Calculated properties

1. carbon dioxide phase III, at 4 GPa: rVV10 effective mass of electrons 1.31 m_0
2. hexagonal ErRbS2 [P6_3/mmc], on the lattice of CsErS2: PBEsol highest spin magnetic moment among all atomic sites 2.777 μB
3. rhombohedral Cd3HgS4 [R3m], on the lattice of HgZn3S4: DD-r2SCANH computed band-gap energy 2.1 eV
4. rhombohedral CaBaAsBr [R-3m]: LAK effective mass of electrons 0.69 m_0
5. tetragonal Al4Ru5Nb [P4/mmm]: PET-OMat-S (machine-learned potential) G_VRH 99.89 GPa, Young's modulus (Voigt–Reuss–Hill average) 256.9 GPa, elastic stiffness c11 318.2 GPa, elastic stiffness c12 142.9 GPa, elastic stiffness c13 137.4 GPa, elastic stiffness c33 328.9 GPa
6. Cu2GeSe3 [Fdd2]: optB88-vdW near-Fermi-level density of states (DOS, window half-width ≈ 0.4 eV) 0.181 states/eV per atom
7. tetragonal NpSbTe [P4/nmm]: PBEsol+SOC magnetic moment 1.1 μB/atom
8. tetragonal CuNiPtFe [I-4m2]: vdW-DF2 near-Fermi-level density of states (DOS, window half-width ≈ 0.2 eV) 0.561 states/eV per atom, average vF 4.135 10⁵ m/s, spin polarization near EF -42.24 %, highest spin magnetic moment among all atomic sites 2.979 μB